LuKTe₂ (P6₃/mmc) was studied in BEEF-vdW, where its mean atomic volume equals 35.9 Å³ per atom.

AsSe2 (R-3m) was studied in rVV10 (remark: doubtful: it relaxed to a cell whose proportions differ from the given one's by over 8%), where its mean atomic volume equals 23.9 Å³ per atom.

PtPd₂Ti₃Ge₂Si (Amm2) (+2% uniaxial strain along [001]) was studied in LDA, where its N(E) within ~0.2 eV of E_F equals 0.536 states/eV per atom.

W2VSe4Te2 (P3m1) was studied in HSE, where its largest atomic spin magnetic moment equals 1.309 μ_B.

Within GGA-PBEsol, GeSi₅ (P3̄m1) (-1% uniaxial strain along [0001]) is found to have a mean atomic volume of 20.4 Å³ per atom.

NbBaS₃ (Pm3̄m) was studied in rMS-RPBEl, where its E_f equals -1.38 eV per atom.

Ne (Fm3̄m) was studied in r2SCAN+D3(BJ), where its mean atomic volume equals 17.3 Å³ per atom.

Within DSH, BaZnGe2O6 (R-3) is found to have a theoretical energy gap of 6.57 eV.